At the DFT (r2SCAN) level, a (100) slab of Ba2Sr2P2O (I4/mmm, no. 139) (slab thickness = 7.2 Å) shows a work function of 2.5 eV.
According to DFT-PBEsol, a (100) slab of WRhPt (I4mm, no. 107) (slab thickness = 4.1 Å) has a work function of 4.7 eV.
According to DFT (r2SCAN), a (100) slab of V7Ge (I4/mmm, no. 139) (slab thickness = 8.4 Å) has a work function of 4.6 eV.
At the DFT (r2SCAN) level, a sulfur-on-tellurium substitution (next to 1 Ge and 2 Sb) in a sheet of GeSbTe3 (16.7% S doping) (remark: doubtful) shows a work function of 5.3 eV.